Simulation summary

[WC] WRu5Si4 (P4/mmm), Pd substituting for Ru (8-fold site), 20% Pd (remark: doubtful): N(E) within ~0.4 eV of E_F = 0.387 states/eV per atom